Simulation summary

| compound | space group | case | experimental value | functional | remark | result |
|---|---|---|---|---|---|---|
| lead tin telluride (PbSnTe$_2$) | P4/mmm | (110)-oriented surface, 12.7 Å film | - | HSE | - | conduction band minimum below the vacuum level 3.38 eV |
| YBiI6 | R3 | sheet, 1 layer | - | LDA | doubtful: it includes the strain energy of another functional's geometry | formation energy from the elements -1.27 eV/atom |
| In2AlN3 | P3m1 | Pb substituting for Al (site 2 of 2), 1 in 6 | - | GGA-PBE | doubtful: it includes the strain energy of another functional's geometry | substitutional energy 3.78 eV |
| Ti2MoAl | Fm-3m | (110) surface, 8.9 Å film | - | GGA-PBE | - | work function Φ 4.39 eV |
| tin platinum sulfide (SnPtS$_4$) | P2/m | sheet, 3 layers | - | HSE06@PBE | - | conduction band minimum below the vacuum level 4.68 eV |
| BeS$_3$SeZn$_3$ | P3m1 | - | - | GGA-PBEsol | - | calculated widest band gap in the vicinity of the Fermi level 1.943 eV; calculated energy gap between occupied and unoccupied states 1.943 eV |
| HfMoAs4 | Cm | - | - | MACE-MPA-0 (machine-learned potential) | - | formation energy from the elements -0.44 eV/atom |
| tetragonal strontium hafnate | - | - | SrHfO3 (orthorhombic perovskite, Pnma): density 7.6 g/cm³ | GGA-PBE | - | theoretical density 7.516 g/cc; mean nearest-neighbor separation 2.193 angstrom; cell parameter a 5.774 angstrom; unit cell dimension c 8.327 angstrom; average distance from Hf to its 6 nearest neighbors 2.086 angstrom |
| ordered In$_{0.8}$Ga$_{0.2}$As | Cm | neutral V$_{\mathrm{In}}$ defect (site 2 of 4), 30-atom cell, from the pure elements | - | GGA-PBEsol | doubtful | formation enthalpy 2.99 eV |
| titanium molybdenum aluminum carbide (TiMo$_3$Al$_2$C$_2$) | P3m1 | N$_{\mathrm{C}}$ defect (next to 3 Mo and 3 Ti), 1 in 8 | - | GGA-PBE | - | average DOS within approximately ±0.4 eV of the Fermi level 0.455 states/eV per atom |
| C$_2$FeNiO$_6$ | R$\bar{3}$ | - | - | r²SCAN | - | magnetization M 0.60 μ_B/atom |
| AlAsGaN | P3m1 | - | - | GGA-PBEsol | - | cell parameter a 3.565 angstrom; unit cell dimension c 5.990 angstrom |
| ordered W$_{0.5}$Mo$_{0.5}$Se$_2$ | - | sheet | - | GGA-PBE | - | conduction band minimum below the vacuum level 3.75 eV |
| AlAsGa$_2$Sb$_2$ | Imm2 | (100)-oriented surface, 4.3 Å film | - | GGA-PBEsol | - | conduction band minimum below the vacuum level 4.17 eV |
| Ag$_3$PS$_4$ (silver thiophosphate) | Pmn2$_1$ | (100)-oriented surface, 7.5 Å film | - | GGA-PBE | - | conduction band minimum below the vacuum level 3.70 eV |
| PtPdSe3S | P21 | neutral S vacancy, 24-atom cell | - | rev-vdW-DF2 | - | average outward displacement of the defect's nearest neighbors -0.030 angstrom; largest atomic shift in the host crystal 0.420 angstrom |